compound; symmetry; system; theory; remark; result
Pt12HfIn7; P3m1; far pair; r²SCAN; -; density of states within about 0.4 eV of the Fermi level 0.241 states/eV per atom
hexagonal Ni3In; -; As at the Ni position, 1 out of 18; HSE; -; "density of states within about 0.4 eV of the Fermi level 0.328 states/eV per atom; spin polarisation near the Fermi level -16.65 %; largest spin moment on one atom 0.810 μB"
Sc3Au3Zn2Sn; Amm2; -; AM05; -; density of states within about 0.4 eV of the Fermi level 0.489 states/eV per atom
La4As3Se; P2/c; neutral As vacancy defect (site 2 of 3), supercell size: 32 atoms; GGA-PBEsol; -; density of states within about 0.4 eV of the Fermi level 0.407 states/eV per atom
Cs3OsO4; I4/mmm; neutral Cs vacancy defect (8-fold site), supercell size: 32 atoms; WC; -; "density of states within about 0.4 eV of the Fermi level 0.522 states/eV per atom; spin polarisation near the Fermi level 42.76 %; net spin moment of the cell 2.913 μB; largest spin moment on one atom 0.406 μB"
InSb; Cmcm; Mn at the In position (site 1 of 2), Mn doping level: 16.7%; r²SCAN+rVV10; -; "density of states within about 0.4 eV of the Fermi level 0.364 states/eV per atom; spin polarisation near the Fermi level 2.43 %; net spin moment of the cell 4.76 μB; largest spin moment on one atom 4.639 μB"
PdCu2In; P4/mmm; -; rev-vdW-DF2; -; density of states within about 0.4 eV of the Fermi level 0.362 states/eV per atom
TaMoRh3Co3; P-6m2; -; DFT-LDA; -; "density of states within about 0.4 eV of the Fermi level 0.939 states/eV per atom; spin polarisation near the Fermi level -0.46 %; largest spin moment on one atom 0.052 μB"
Fe3CoPt4Ni6; Pm; -; GGA-PBEsol; -; "density of states within about 0.4 eV of the Fermi level 1.166 states/eV per atom; spin polarisation near the Fermi level -56.30 %; largest spin moment on one atom 2.851 μB; energy of mixing from Co2Pt2Ni3 and Fe2Pt2Ni3 in the R-3m structure -5.247 meV/atom"
ZrNbCN; P4mm; -; r²SCAN+D3(BJ)-ATM; -; density of states within about 0.4 eV of the Fermi level 0.336 states/eV per atom
Fe3Co2Ni7; Pmmm; Au at the Ni position (site 4 of 4), Au doping level: 14.3%; WC; -; "density of states within about 0.4 eV of the Fermi level 0.883 states/eV per atom; spin polarisation near the Fermi level -58.48 %; net spin moment of the cell 15.21 μB; largest spin moment on one atom 2.773 μB"
GeSi3C3Sn; P3m1; -; HSE12s; -; density of states within about 0.4 eV of the Fermi level 0.100 states/eV per atom
Y8C3N; R-3m; -; HSE; -; density of states within about 0.4 eV of the Fermi level 0.498 states/eV per atom
Fe13Ge3; Pm-3m; Zn substituting for Ge, 1 in 6; GGA-PBEsol; -; "density of states within about 0.4 eV of the Fermi level 0.968 states/eV per atom; spin polarisation near the Fermi level -7.81 %; net spin moment of the cell 51.39 μB; largest spin moment on one atom 2.448 μB"
AlB2-type VB2; P6/mmm; W substituting for V, 1 in 8; r²SCAN; -; density of states within about 0.4 eV of the Fermi level 0.370 states/eV per atom
Sr2Ir2CuSi3; Amm2; neutral O interstitial, 32-atom cell; HSE; -; density of states within about 0.4 eV of the Fermi level 0.294 states/eV per atom
BaPdSi; P213; Ga at the Si position, 1 out of 8; GGA-PBEsol; -; density of states within about 0.4 eV of the Fermi level 0.422 states/eV per atom
Sc9Ga3O2; P-3m1; Zn at the Ga position (site 2 of 2), 1 out of 6; HSE03; -; density of states within about 0.4 eV of the Fermi level 0.748 states/eV per atom
AlB2-type MgB2; -; Zn at the Mg position, 1 out of 24; HISS; -; density of states within about 0.4 eV of the Fermi level 0.152 states/eV per atom
Sc2ZnAl3; R-3m; -; LAK; -; density of states within about 0.4 eV of the Fermi level 0.597 states/eV per atom
Pt2CuAl; P4/mmm; Ta at the Al position, 1 out of 8; optB88-vdW; -; density of states within about 0.4 eV of the Fermi level 0.240 states/eV per atom
B2 PdCu; Pm-3m; Rh substituting for Cu, 1 in 16; r²SCAN; doubtful: the average over energy may be far from the value at the Fermi level itself, and can even change the other way; density of states within about 0.4 eV of the Fermi level 0.899 states/eV per atom
Ba2ZnSi3; Fmmm; neutral Si vacancy defect (site 2 of 2), supercell size: 24 atoms; HSE; -; density of states within about 0.4 eV of the Fermi level 0.371 states/eV per atom
WCu6Ni; P4/mmm; -; r²SCAN; doubtful; density of states within about 0.4 eV of the Fermi level 0.883 states/eV per atom
ScHf2Pt9; P4/mmm; -; GGA-PBEsol; -; density of states within about 0.4 eV of the Fermi level 0.353 states/eV per atom
CaNiSb2; P4/nmm; neutral Sb vacancy (4-fold site), 32-atom cell; r²SCAN+rVV10; -; density of states within about 0.4 eV of the Fermi level 0.563 states/eV per atom
Ta2AlC MAX phase; P63/mmc; Sc substituting for Ta, 1 in 16; HSE; -; density of states within about 0.4 eV of the Fermi level 0.238 states/eV per atom
Pt5Ni4Cu; P4/mmm; -; HSE; -; "density of states within about 0.4 eV of the Fermi level 0.360 states/eV per atom; spin polarisation near the Fermi level -33.33 %; largest spin moment on one atom 1.259 μB"
ZnGeAs2; P-4m2; -; r²SCAN; -; density of states within about 0.4 eV of the Fermi level 0.051 states/eV per atom
TiMo2TaSe8; Pmm2; Bi at the Mo position (site 2 of 2), 1 out of 8; HSE; -; density of states within about 0.4 eV of the Fermi level 0.280 states/eV per atom
YAuBi2; P4/mmm; Sn at the Bi position, 1 out of 16; HSE; -; density of states within about 0.4 eV of the Fermi level 0.405 states/eV per atom
TiAuAl2; P4/mmm; neutral Ti vacancy defect, supercell size: 32 atoms; r²SCAN+SOC; -; density of states within about 0.4 eV of the Fermi level 0.458 states/eV per atom